Simulation summary

* In-Ga-Zn oxide (amorphous, 1:2:1 metal atomic ratio), In atom (bonded to 5 O; 3.29 Å from the defect) at an O vacancy holding one H (charge +1; as H on metal; the missing O was bonded to 1 In and 2 Ga; nearest metals Ga at 1.8 Å, Ga at 2.2 Å, In at 3.3 Å, In at 3.4 Å and Ga at 3.5 Å): DFT-r2SCAN (remark: not checked against measurements; a learned potential made the glass; without the cell's charged background, about 0.2 eV higher per unit of positive charge; with the core hole its sign may differ) initial-state In 1s core-level binding energy shift relative to the In average in the defect-free film -0.11 eV, defect-induced initial-state shift in the In 1s binding energy of the same atom 0.10 eV
* In-Zn-O in the amorphous phase (In:Zn at. ratio 2:1), In atom (neighbours O at 2.06, 2.07, 2.14, 2.19 and 2.23 Å; nearest metal Zn at 3.04 Å; 2.48 Å from the defect) at an O vacancy (charge +2; the missing O was bonded to 3 In; nearest metals In at 2.0 Å, In at 2.5 Å, In at 3.4 Å, In at 3.5 Å and In at 3.7 Å): DFT-r2SCAN (remark: not checked against measurements; a learned potential made the glass; without the cell's charged background, about 0.2 eV higher per unit of positive charge; with the core hole its sign may differ) initial-state In 1s core-level binding energy shift relative to the In average in the defect-free film 0.19 eV, defect-induced initial-state shift in the In 1s binding energy of the same atom 0.50 eV
* amorphous In-Ga-Zn oxide (In:Ga:Zn = 3:1:1), In atom (with a share of the trapped electrons; neighbours O at 2.13, 2.24, 2.25, 2.26 and 2.31 Å; nearest metal In at 2.89 Å; 2.47 Å from the defect) at an O vacancy holding one H (charge -1; as H on metal; the missing O was bonded to 4 In; nearest metals In at 2.1 Å, In at 2.1 Å, In at 2.5 Å, In at 2.6 Å and In at 2.8 Å): DFT-r2SCAN (remark: not checked against measurements; a learned potential made the glass; it may ionize in a larger cell; metals trap two of the electrons, and in HSE06 such forms are almost never as stable as charge +1; without the cell's charged background, about 0.2 eV higher per unit of positive charge; with the core hole its sign may differ) initial-state In 1s core-level binding energy shift relative to the In average in the defect-free film 0.10 eV, defect-induced initial-state shift in the In 1s binding energy of the same atom -0.01 eV
* In-Ga-Zn oxide (amorphous, 4:1:1 metal atomic ratio), In atom (bonded to 6 O; 3.50 Å from the defect) at an O vacancy with one H 3.2 Å away (charge -1; as H on metal; the missing O was bonded to 2 In, 1 Ga and 1 Zn; the metals nearest to the vacant site are Ga at 1.5 Å, In at 1.9 Å, In at 2.1 Å, Ga at 3.7 Å and In at 3.8 Å): DFT-r2SCAN (remark: not checked against measurements; a learned potential made the glass; it may ionize in a larger cell; metals trap two of the electrons, and in HSE06 such forms are almost never as stable as charge +1; includes a lasting rearrangement of the glass; without the cell's charged background, about 0.2 eV higher per unit of positive charge; with the core hole its sign may differ) initial-state In 1s core-level binding energy shift relative to the In average in the defect-free film -0.33 eV, defect-induced initial-state shift in the In 1s binding energy of the same atom 0.11 eV
* In-Ga-Zn oxide (amorphous, 3:2:1 metal atomic ratio), In atom (bonded to 6 O; to 5 O without the defect; 2.66 Å from the defect) at an O vacancy (charge 0; the missing O was bonded to 1 In and 2 Ga; nearest metals Ga at 1.5 Å, Ga at 1.7 Å, In at 2.7 Å, Ga at 3.3 Å and Zn at 3.6 Å): DFT-r2SCAN (remark: not checked against measurements; a learned potential made the glass; with the core hole its sign may differ) initial-state In 1s core-level binding energy shift relative to the In average in the defect-free film 0.25 eV, defect-induced initial-state shift in the In 1s binding energy of the same atom 0.07 eV
* In-Zn-O in the amorphous phase (In:Zn at. ratio 1:3), In atom (bonded to 6 O; 4.00 Å from the defect) at an O vacancy with one H 3.2 Å away (charge -1; as H on metal; the missing O was bonded to 4 Zn; the metals nearest to the vacant site are Zn at 1.5 Å, Zn at 1.6 Å, Zn at 2.0 Å, Zn at 2.7 Å and Zn at 3.2 Å): DFT-r2SCAN (remark: not checked against measurements; a learned potential made the glass; it may ionize in a larger cell; metals trap two of the electrons, and in HSE06 such forms are almost never as stable as charge +1; without the cell's charged background, about 0.2 eV higher per unit of positive charge; with the core hole its sign may differ) initial-state In 1s core-level binding energy shift relative to the In average in the defect-free film 0.11 eV, defect-induced initial-state shift in the In 1s binding energy of the same atom 0.02 eV
* In-Ga-O in the amorphous phase (In:Ga at. ratio 1:2), In atom (bonded to 5 O; 3.91 Å from the defect) at interstitial H (charge +1; as a hydroxyl; nearest metals Ga at 2.4 Å, In at 2.8 Å, Ga at 2.8 Å, In at 3.0 Å and Ga at 3.1 Å): DFT-r2SCAN (remark: not checked against measurements; a learned potential made the glass; without the cell's charged background, about 0.2 eV higher per unit of positive charge; with the core hole its sign may differ) initial-state In 1s core-level binding energy shift relative to the In average in the defect-free film -0.15 eV, defect-induced initial-state shift in the In 1s binding energy of the same atom -0.01 eV
* In-Ga-Zn oxide (amorphous, 5:1:6 metal atomic ratio), In atom (neighbours O at 2.10, 2.17, 2.17 and 2.39 Å; H at 1.79 Å; nearest metal Zn at 3.02 Å; 1.79 Å from the defect) at an O vacancy with one H 2.7 Å away (charge -1; as H on metal; the missing O was bonded to 2 In and 2 Zn; the metals nearest to the vacant site are In at 1.7 Å, Zn at 1.9 Å, In at 2.0 Å, Zn at 2.7 Å and Ga at 3.6 Å): DFT-r2SCAN (remark: not checked against measurements; a learned potential made the glass; it may ionize in a larger cell; metals trap two of the electrons, and in HSE06 such forms are almost never as stable as charge +1; without the cell's charged background, about 0.2 eV higher per unit of positive charge; with the core hole its sign may differ) initial-state In 1s core-level binding energy shift relative to the In average in the defect-free film 0.24 eV, defect-induced initial-state shift in the In 1s binding energy of the same atom 0.04 eV
* In-Zn-O in the amorphous phase (In:Zn at. ratio 5:1), In atom (bonded to 5 O; 3.91 Å from the defect) at interstitial H (charge +1; as a hydroxyl; nearest metals In at 2.6 Å, In at 2.8 Å, In at 2.9 Å, In at 2.9 Å and In at 3.1 Å): DFT-r2SCAN (remark: not checked against measurements; a learned potential made the glass; without the cell's charged background, about 0.2 eV higher per unit of positive charge; with the core hole its sign may differ) initial-state In 1s core-level binding energy shift relative to the In average in the defect-free film -0.10 eV, defect-induced initial-state shift in the In 1s binding energy of the same atom -0.12 eV
* In-Ga-O in the amorphous phase (In:Ga at. ratio 1:1), In atom (bonded to 6 O; 2.65 Å from the defect) at interstitial H (charge +1; as a hydroxyl; nearest metals Ga at 2.5 Å, In at 2.7 Å, In at 2.7 Å, Ga at 2.8 Å and In at 3.1 Å): DFT-r2SCAN (remark: not checked against measurements; a learned potential made the glass; without the cell's charged background, about 0.2 eV higher per unit of positive charge; with the core hole its sign may differ) initial-state In 1s core-level binding energy shift relative to the In average in the defect-free film -0.26 eV, defect-induced initial-state shift in the In 1s binding energy of the same atom -0.08 eV
* amorphous In-Ga-Zn oxide (In:Ga:Zn = 10:1:1), In atom (bonded to 6 O; 2.29 Å from the defect) at an O vacancy (charge +2; the missing O was bonded to 4 In; nearest metals In at 2.0 Å, In at 2.2 Å, In at 2.3 Å, In at 2.3 Å and Ga at 3.4 Å): DFT-r2SCAN (remark: not checked against measurements; a learned potential made the glass; without the cell's charged background, about 0.2 eV higher per unit of positive charge; with the core hole its sign may differ) initial-state In 1s core-level binding energy shift relative to the In average in the defect-free film -0.43 eV, defect-induced initial-state shift in the In 1s binding energy of the same atom -0.30 eV
* In-Ga-O in the amorphous phase (In:Ga at. ratio 3:1), In atom (bonded to 5 O and 1 H; to 6 O without the defect; 2.16 Å from the defect) at an O vacancy holding two H (charge +2; as one H on metal and a hydroxyl; the missing O was bonded to 4 In; nearest metals In at 2.2 Å, In at 2.2 Å, In at 2.2 Å, In at 2.7 Å and In at 3.8 Å): DFT-r2SCAN (remark: not checked against measurements; a learned potential made the glass; without the cell's charged background, about 0.2 eV higher per unit of positive charge; with the core hole its sign may differ) initial-state In 1s core-level binding energy shift relative to the In average in the defect-free film 0.50 eV, defect-induced initial-state shift in the In 1s binding energy of the same atom 0.56 eV